Computed values

formula & symmetry & system & theory & remark & median optical transition energy [eV] \\
\hline
rhombohedral CaBi2GeO6 & R3, #146 & - & G0W0+BSE & - & 6.155 \\
rhombohedral Ti2PtNiSi2 & R3m, #160 & +2.4% uniaxial strain along [11-20] & HSE06 hybrid DFT & doubtful: the result may have an error that comes from the set-up or the analysis & 3.424 \\
tetragonal Sr2Y2O5 & P4/mmm, #123 & on the lattice of Sr2Sc2O5 & DFT (PBEsol) & - & 8.304 \\
trigonal Li2AgF3 & P-3m1, #164 & at 4.5 GPa & DFT-LDA & - & 8.386 \\